Formula; Symmetry; System; expt.; Method; Remark; Result
Ag1 Al1 Cu1 Pt1; P4/mmm; superlattice with a 1 + 1 repeat; -; DFT-r2SCAN; -; D(E) averaged from about 0.4 eV below to about 0.4 eV above E_F 0.266 states/eV per atom
BST 50/50; Pmm2; superlattice with a 2 + 2 repeat; -; DFT-PBE; -; average bond length from Sr to its 12 closest atoms 2.809 Å
KLaSn2O6; P4/mmm; -; -; DFT-PBEsol; -; "lattice parameter a 4.048 Å; unit-cell edge length c 8.176 Å; mass density 6.340 g/cm^3; average distance from each atom to its closest neighbor 2.185 Å; average bond length from Sn to its 6 closest atoms 2.046 Å"
FeNiB2; P21/m; 2 + 2 superlattice; -; MACE-MPA-0 (machine-learned potential); -; volume 8 Å³ per atom
WS2; -; sheet, two layers, turned 180°, S over S; -; rev-vdW-DF2; -; bilayer E_bind per unit area 0.239 J/m^2
InGaTe2; -; sheet, two layers, parallel, Te over a hollow; -; PET-MAD-S 1.6+D3(BJ) (machine-learned potential); -; bilayer E_bind per unit area 0.270 J/m^2
LiBiSn2O6; R3; -; -; DFT-r2SCAN; -; E_f -1.7 eV atom⁻¹
molybdenum diboride; P6₃/mmc; -; MoB2 (hexagonal, P6/mmm): band gap 0 eV (metallic, no gap); DFT-r2SCAN; -; calculated E_gap 0.0 eV
Au1 Sb2 Sn2; Aea2; superlattice with a 1 + 1 repeat; -; DFT-PBE; doubtful; D(E) averaged from about 0.4 eV below to about 0.4 eV above E_F 0.485 states/eV per atom
Ge2 Ti1 Zr1; Pmma; -; -; rSCAN; -; calculated E_gap 0.0 eV
As2 Nb3 P4 Ta3; Pmm2; superlattice with a 2 + 2 repeat; -; DFT-PBEsol; -; D(E) averaged from about 0.4 eV below to about 0.4 eV above E_F 0.235 states/eV per atom
Ir1 Mo6 Pt1; Pm3̄; superlattice with a 1 + 1 repeat; -; PET-MAD-S 1.6 (machine-learned potential); -; bulk modulus B_0 211 GPa
zirconium disulphide; -; nanosheet; -; PBE+D3(BJ); -; EA 5.3 eV
Bi2 Se1 Te2; -; nanosheet, two monolayers stacked with a 180° twist, tellurium above selenium; -; PBE+D3(BJ); -; "lattice parameter a 4.265 Å; average distance from each atom to its closest neighbor 3.048 Å; geometric thickness (center to center of the outermost atoms) 17.38 Å; centre-to-centre interlayer spacing 10.11 Å"
Cu4O2SeS; P21; 2 + 2 superlattice; -; MACE-MPA-0 (machine-learned potential); doubtful; E_f -0.4 eV atom⁻¹
Hf1 N3 Nb1 Ti1; P3m1; -; -; LDA (VWN); -; D(E) averaged from about 0.4 eV below to about 0.4 eV above E_F 0.379 states/eV per atom